With GGA-PBEsol, we obtain for Cu2CdSnSTe3 (Cm) a density of states within about 0.2 eV of the Fermi level of 0.057 states/eV per atom.

With rVV10, we obtain for AgF2 (Cmce) (+1.5% biaxial strain in the (010) plane, other dimensions held) a density of states within about 0.2 eV of the Fermi level of 0.609 states/eV per atom, an energy relative to the unstrained cell of 3.001 meV/atom and a mean in-plane stress, positive in tension of 2.221 GPa.